DFT results

crystal & symmetry & system & theory & result \\
\hline
CaNiSi2O6 & C2/c & at 300 K & r2SCAN+U & κ$_{lat}$ 7.8 W m-1 K-1; isotopically pure lattice thermal conductivity 7.8 W m-1 K-1; lattice thermal conductivity of a polycrystal with 100 nm grains 5.6 W m-1 K-1; lattice thermal diffusivity 3.0 mm²/s; heat capacity at constant volume (C$_{v}$) 2.55 MJ/(m³ K); anharmonic linewidth/frequency (heat-capacity-weighted, %) 1.3 \\
Ta2VO6 & P42/mnm & at 300 K & r2SCAN+U & lattice thermal conductivity κ$_{L}$ in the a direction 10 W m-1 K-1; κ$_{L}$ along b 10 W m-1 K-1; phonon thermal conductivity parallel to c 8.5 W m-1 K-1 \\